Computed values

diamond (C), Cl_C, charge +1, spin 1, about C2v symmetry, nucleus: Cl with 4 C at 1.69 to 2.03 Å, part of the defect, 2.03 Å from the atom with the most spin; HSE06 (remark: the isotropic part lacks core polarization; in a test radical the isotropic part was over 25% off the all-electron value); ³⁵Cl isotropic hyperfine coupling constant 268 MHz; ³⁵Cl dipolar hyperfine constant T (A∥ = a_iso + 2T) -9.38 MHz
low-density amorphous InGaZnO4 (5.53 g/cm³), O atom (neighbours Ga at 1.86 Å (which has 3 O), Zn at 2.04 Å (5 O), Zn at 2.05 Å (4 O), Zn at 2.06 Å (5 O); 2.8 Å from the defect) at an O vacancy (charge +1; the missing O was bonded to 2 In and 1 Ga; nearest metals Ga at 1.8 Å, In at 2.4 Å, In at 3.0 Å, Zn at 3.1 Å and In at 3.4 Å); r2SCAN (remark: a learned potential made the glass; it may ionize in a larger cell; this form is never the stable one in HSE06); s-orbital spin population in the atom's PAW sphere 0.009 electrons; atomic p spin population (PAW sphere) 0.064 electrons